First-principles data

Task: estimate the r2SCAN result for Ru2Ir3B3 [P63/mmc] (remark: the magnetic order is undecided).
Answer: magnetic moment per atom 0.0 μ_B/atom

Task: estimate the r2SCAN result for O7Pb2Si2Zn [C2/c, no. 15].
Answer: magnetic moment per atom 0.0 μ_B/atom

Task: estimate the rev-vdW-DF2 result for BaIrSn2 [Cmcm, no. 63].
Answer: magnetic moment per atom 0.0 μ_B/atom

Q: What does HSE06 give for BiO6ScSr2 [P2_1/c, no. 14]?
A: The magnetic moment per atom is 0.0 μ_B/atom.